Calculated properties

formula; symmetry; system; functional; remark; result
AlN(10-10)-supported Re_5 cluster (bare support); -; lowest flat-lying form; r2SCAN+rVV10; -; "shortest intracluster Re–Re distance 2.16 Å; d_min to surface N 1.95 Å; cluster charge by Bader (QTAIM) partitioning -0.47 e; m_s of the cluster (Hirshfeld, net) 2.8 Bohr magnetons; adhesion energy relative to the free cluster frozen in its supported geometry (positive = bound) 12.23 eV"
the gas-phase protolysis SiF2I2 + HI → SiFI3 + HF; -; -; ωB97M-V//ωB97X-D3(BJ); -; "Eckart tunneling coefficient of the highest-lying transition state at 100 °C 1; Eckart tunneling coefficient of the highest-lying transition state at 200 °C 1; Eckart tunneling coefficient of the highest-lying transition state at 300 °C 1; Eckart tunneling coefficient of the highest-lying transition state at 400 °C 1"
the gas-phase dissociative electron attachment e⁻ + WO2(NEt2)2 → WO(NEt2)2 + O⁻; -; -; r2SCAN-D4//ωB97X-D3(BJ); not checked against measurements; thermodynamic threshold (T = 0 K) 5.98 eV
the gas-phase ligand exchange PtF6 + TiCl4 → PtClF5 + TiCl3F; -; -; CCSD(T)//ωB97X-D3(BJ); "not checked against measurements; strong spin-orbit coupling is left out"; enthalpy of reaction at 298 K -97.3 kJ mol⁻¹
O at a subsurface interstitial site of the N-terminated ε-phase TaN(10-11) surface; -; 1.2 O atoms/nm², most stable site 2.15 to 4.3 Å deep; rev-vdW-DF2; -; "O height above the topmost atoms of the clean surface -3.88 Å; minimum O–Ta interatomic distance 2.03 Å; minimum O–N interatomic distance 2.38 Å; atoms-in-molecules (AIM) charge of oxygen -1.18 e"
TiSi; Pnma, No. 62; Zn_i migration, axes b < c < a; r2SCAN; not checked against measurements; "migration energy along [010] 2.08 eV; E_m (3D) 2.51 eV; transition-state solution energy of Zn, highest saddle, vs. elemental bulk Zn 5.85 eV"
SiO2(101) (α-cristobalite, 4.9 single silanols/nm²); -; "band of the O-H stretch of weakly hydrogen-bonded OH bonded to Si (the 3rd highest in wavenumber of 3 such; one mode per cell) at the reacting site after the step O-H* + HfCp2Cl2 → O-Hf(C5H5)2Cl* + HCl, 1.6 nm² cell"; PBEsol; the product may have lower forms; average bond length for the stretching mode 0.982 Å
a-In–Ga–Zn–O with cation ratio In:Ga:Zn = 3:1:1; -; "O atom (of a hydroxyl; neighbours Zn at 2.10 Å (which has 5 O), In at 2.21 Å (4 O), In at 2.30 Å (6 O); H at 0.968 Å; 0.97 Å from the defect) at interstitial H (charge -1; as a hydroxyl; nearest metals Zn at 2.4 Å, Zn at 2.7 Å, In at 2.7 Å, In at 2.9 Å and In at 2.9 Å)"; r2SCAN; "not checked against measurements; a learned potential made the glass; metals trap two of the electrons, and in HSE06 such forms are almost never as stable as charge +1; includes a lasting rearrangement of the glass; without the cell's charged background, about 0.2 eV higher per unit of positive charge; with the core hole its sign may differ"; "O 1s BE shift (initial state only) vs. mean O BE of the defect-free film 1.07 eV; change in the atom's initial-state O 1s binding energy on introducing the defect 1.19 eV"
vertically stacked bilayer of PtSSe over HfS2 (PtSSe ordered Se-Pt-S from below) in AbC BcA stacking; -; sites lettered from the bottom, anions in capitals, strained to a common lattice; rev-vdW-DF2 with spin-orbit coupling; not checked against measurements; "valence band maximum with respect to the top-side vacuum level, at 0.41 of the Γ→K distance -6.426 eV; layer-resolved VBM weight (layer 1, numbered bottom to top) 0.00 %; layer-resolved VBM weight (layer 2, numbered bottom to top) 100 %; CBM energy at the M point referenced to the top-surface vacuum level -6.007 eV; fraction of the CBM state localized on layer 1 from the bottom 99 %; fraction of the CBM state localized on layer 2 from the bottom 1 %"
Th transport along the coincidence interface of Ir(111) with α-Al2O3(0001), Al-terminated; -; matched at 3:1 surface cells, rotated by 30°, Al2O3 strained by -1.1% and -1.1%; r2SCAN; "this method missed its lab check; an idealized interface; the cell's two interfaces act on each other across the thin layer"; "ΔE_sub of Th relative to the most stable Th state there 0.89 eV; energy of substitutional Th paired with an Ir-site vacancy, relative to the lowest-energy Th state there 0.00 eV"
sandwich of non-crystalline SiO2 between molybdenum (110) slabs enriched in oxygen by 1.8 atoms per nm²; -; "O atom (bonded to 2 Si at 1.65 Å with an angle of 123°; 2.9 Å from the defect's centre; 3.3 Å into the amorphous SiO2 from the electrode's outer plane) at C on O's site (1.4 Å outside the electrode's outer plane) in a stack"; r2SCAN ΔSCF; "atoms' shifts narrowly missed their lab check; one small model of the interface; the stack has a lower, rebuilt form"; O 1s binding energy shift with respect to the same atom without the defect -0.55 eV
Al2SbAs; P-4m2, No. 115; Hf dopant on an Al site (Hf_Al), an ordered alloy; DD-RSH-CAM; this method missed its lab check on levels; spectral width of the emission at T = 300 K (h⁺ capture, initial q = 0) 0.22 eV
InAl3As4; P-43m; Ni on Al's site, an ordered alloy; r2SCAN with HSE06 band edges; "less sure for a partly filled d or f shell; this method missed its lab check"; "acceptor ionization energy (0/−1) 0.64 eV; transition level ε(0/−1) measured down from the CBM 1.51 eV; transition level ε(−1/−2) measured from the VBM 1.80 eV; transition level ε(−1/−2) measured down from the CBM 0.35 eV"
clean β-Ga2O3(010) surface; -; "surface Ga atom (bonded to 3 O, and to Zn of the adsorbate; 0.1 Å below the adsorbate-free surface's top heavy atom) beside reacted ZnEt2 (split into C2H5Zn (on Ga and O) and C2H5 (on Ga)), coverage 0.73 per nm²"; r2SCAN+rVV10; "the surface is metastable, as it has a lower form; other products may be lower"; "minimum bond distance r_min(Ga–O) 1.76 Å; length of the longest gallium–oxygen bond 1.89 Å; Ga–Zn bond length to the adsorbate 2.64 Å"
HfZrO4; Pc, No. 7; complex formed by an Al dopant on a Zr site and a Ta dopant on a Hf site (Al_Zr–Ta_Hf), polar orthorhombic phase, Hf and Zr in alternate (001) planes, charge -1, spin 1/2, about C1 symmetry, nucleus: Ta with 7 O at 2.01 to 2.29 Å, part of the defect and with the most spin; PBEsol on HSE06 geometries; "transition-metal guests' couplings missed their lab check; the orbital term is left out, and may be large; the isotropic part lacks core polarization"; dipolar hyperfine coupling constant of ¹⁸¹Ta (T in A∥ = a_iso + 2T) -62.8 MHz
the reaction Pt(CH3)2(cod)(g) + 10 HCOOH(g) → Pt(s) + 20 CO(g) + 19 H2(g); -; cod: 1,5-cyclooctadiene; ωB97M-V with measured sublimation enthalpies; this method missed its lab check; ΔH_rxn(298 K) 15.73 eV
N2H4 on Cp-precovered Rh(111) (1.3 Cp/nm²); -; 1.57 nm² cell; optB88-vdW//rev-vdW-DF2; the same calculation in rev-vdW-DF2 missed its lab check on clean surfaces; binding energy to the surface (negative if bound) -1.26 eV
a-In–Ga–Zn–O with cation ratio In:Ga:Zn = 1:3:6; -; O atom (bonded to 1 In, 1 Ga and 2 Zn at 1.86 to 2.17 Å), defect-free, quenched sample 6; HSE06 on r2SCAN geometries; "such values missed their lab check; a learned potential made the glass"; nuclear quadrupole coupling constant C_Q of ¹⁷O 1.37 MHz
monolayer of MoS2; -; one impact of a neutral 25 eV Kr atom, incident along the normal, on a line that passes 1.44 Å from S at the top and 1.89 Å from S at the top, slab at 0 K; r2SCAN molecular dynamics; "not checked against measurements; one trajectory, not a mean"; substrate broken-bond count (final state) 0.00
zinc-blende ZnS; F-43m; Cl on S's site next to a vacancy of Zn, charge -1; r2SCAN; such values missed their lab check, which had only other elements; "initial-state S 2p core-level shift (CLS) in binding energy vs. pristine bulk, mean over 3 atoms 2.9 Å from the defect centre -1.29 eV; initial-state Zn 2p core-level shift (CLS) in binding energy vs. pristine bulk, mean over 3 atoms 3.0 Å from the defect centre -0.11 eV; initial-state Zn 2p core-level shift (CLS) in binding energy vs. pristine bulk, mean over 6 atoms 3.9 Å from the defect centre -0.58 eV; initial-state Zn 2p core-level shift (CLS) in binding energy vs. pristine bulk, mean over 3 atoms 4.7 Å from the defect centre -0.63 eV"
monoclinic ZrO2; P21/c, No. 14; complex formed by a Ge dopant on a Zr site and a N dopant on an O site (Ge_Zr–N_O), charge +3, on the O site with 3 Zr at 2.05 to 2.16 Å, atom: Zr with 6 O at 2.03 to 2.25 Å and 1 N at 2.50 Å, 2.3 Å from the defect; HSE06 ΔSCF on r2SCAN geometries; such values missed their lab check, which had only other elements; ΔBE(Zr 3d) vs. defect-free bulk 0.62 eV
bare wurtzite ZnO(10-10); -; "O atom (in CH3O; bonded to C, and to 2 Zn of the surface) of the adsorbed product of the step MeOH → OMe* + H* (MeOH dissociates at a bond to H), coverage 0.75 per nm²"; HSE06 ΔSCF on r2SCAN+rVV10 geometries; "not checked against measurements; the product may have lower forms"; O 1s core-level shift relative to O bonded to H and C in gas-phase methanol -3.13 eV
protolytic elimination of HCl from WCl6 + H2O2 to form W(OOH)Cl5 in the gas phase; -; -; ωB97X-D3(BJ); -; "molar reaction entropy Δ_rS at T = 298 K and p = 1 bar -3.3 J/(mol K); vibrational zero-point term in Δ_rH -8.3 kJ mol⁻¹"
HCOOH* → COOH* + H* on Ru(10-15) with 1.2 nm⁻² of preadsorbed 1,3-cyclohexadiene; -; 1.69 nm² cell, chd: 1,3-cyclohexadiene; harmonic transition-state theory on r2SCAN+rVV10//rev-vdW-DF2; "the same calculation in rev-vdW-DF2 missed its lab check on clean surfaces' barriers; any barrier to entering the layer is left out; the saddle is mainly another motion than the bond's breaking"; log10 of the reactive uptake coefficient at 300 °C, excluding site blocking by the layer 0.0
hydrogenated amorphous silicon, with 10% H (modelled as H12Si108); -; reaction Si-Si + H2S → Si-SH + H-Si of one molecule with one Si-Si bond, at one 2.41 Å bond picked as typical, with the attacked Si bonded to 4 Si, and the leaving Si to 4 Si at angles of 90°, 107° and 118° to the bond; r2SCAN+rVV10; "not checked against measurements; a learned potential made the glass; some cells of the glass have a lower form"; initial-state energy (molecule next to the bond) referenced to the free gas and the bare glass 0.36 eV
hydroxylated α-Al2O3(0001), with 5.1 terminal OH and 5.1 bridging OH per nm²; -; "C atom (bonded to 3 H and C; 2.4 Å above the adsorbate-free surface's top heavy atom) of intact adsorbed acetylacetone (enol), coverage 0.73 per nm²"; r2SCAN ΔSCF on r2SCAN+rVV10 geometries; "not checked against measurements; a bond of the surface opens"; "C 1s core-level shift with respect to C bound to 3 H and one C in gas-phase acetylacetone, 1.49 Å from its non-hydrogen neighbour 0.71 eV; initial-state part of the C 1s shift (relative to C bonded to 3 H and C in gaseous Hacac, 1.49 Å from its heavy neighbour) 1.53 eV; final-state (screening) part of the C 1s shift (relative to C bonded to 3 H and C in gaseous Hacac, 1.49 Å from its heavy neighbour) -0.82 eV"
(0001)-oriented wurtzite Al0.67Sc0.33N between shorted (111)-oriented platinum electrodes; -; 8 cation planes thick, ordered alloy with zigzag chains of the rarer cation, fcc Pt strained to fit the film, single domain, with 1/3 O added for each outermost cation at its top interface, polarized toward the top interface, at the interface that the polarization points toward; r2SCAN+rVV10; "not checked against measurements; an interface reacted"; "Sc(film)–Pt(electrode) contacts per unit interface area 10.9 per nm²; d_min(Sc_film–Pt_electrode) 2.82 Å; mean interfacial bond length between film Sc and electrode Pt 2.88 Å"
HfB2; P6/mmm, No. 191; Sn dopant on a B site (Sn_B), rich limits set by the pure elements or spontaneous vacancies, ignoring other compounds; RPBE on r2SCAN geometries; "not checked against measurements; may not be converged with the cell's size"; "defect formation energy of dissolved Sn, Hf-rich chemical potentials, bulk Sn reference 6.48 eV; defect formation energy of dissolved Sn, B-rich chemical potentials, bulk Sn reference 7.95 eV"
amorphous InGaZnO4 (cooled at 270 K/ps); -; "Zn atom (bonded to 4 O; 2.56 Å from the defect) at interstitial H (charge +1; as a hydroxyl; nearest metals Zn at 2.3 Å, Zn at 2.6 Å, In at 2.7 Å, Ga at 2.7 Å and Zn at 2.7 Å)"; r2SCAN; "such values missed their lab check; a learned potential made the glass; the sign means little, as η is near 1"; "⁶⁷Zn C_Q 43.8 MHz; η_Q 1"
an extra Fe atom in hydrogenated amorphous silicon nitride (SiN:H) with 20% H; -; charge +2, Fermi level at mid-gap, mean over cells' lowest sites; HSE06 on r2SCAN geometries; "not checked against measurements; the glass is a bond-switching model; the guest binds to a flaw of the glass in some cells"; solution energy relative to a free iron atom -1.53 eV
Ge(100)-2×1 with the dangling bond of every dimer atom saturated by one Br; -; etch step (*Ge)2(*GeBr)GeBr + H2O(g) → (*Ge)2GeBr(OH) + *GeHBr (H2O breaking the Ge-Ge dimer bond), 1.28 nm² cell; RPBE//r2SCAN+rVV10; not checked against measurements; "energy change on adsorption of the intact reactant (negative if bound) 0.15 eV; product energy relative to the separated reactants 1.95 eV; reaction energy at the most favourable site found (product relative to separated reactants) 1.59 eV"
a shorted capacitor of polar (Pca21) ZrO2 (001) between Mo(110) electrodes; -; 8 cation planes thick, bcc Mo strained to fit the film, abrupt single-domain model, polarization counted from cubic fluorite, with 1/2 O removed for each outermost cation at its top interface, polarized away from the top interface; LDA on r2SCAN+rVV10 geometries; not checked against measurements; through-thickness electric field in the film (positive along P, negative against it) 0.3 MV/cm